PET-MAD-S 1.6+D3(BJ) (machine-learned potential) run on HfO2 in Pca2_1, ε_[010] = -0.8%, uniaxial finished: energy relative to the unstrained cell = 0.777 meV/atom, uniaxial stress, positive in tension = -2.772 GPa
DFT-r2SCAN run on ordered ZnSe0.6Te0.4 in Imm2, ε_[001] = +1%, uniaxial finished: lattice constant a = 4.126 Å, lattice constant b = 20.63 Å, lattice constant c = 5.878 Å, density = 5.437 g/cm³, mean distance to the nearest neighbour = 2.491 Å, shortest distance from Zn to its first shell of neighbours = 2.454 Å
PBE+D3(BJ) run on LiBaP in P-62m, (0001) biaxial strain, ε = +1.6% finished: volume = 25.6 Å³/atom
vdW-DF-cx run on antiperovskite Co4N, non-spin-polarized finished: volume = 9.8 Å³/atom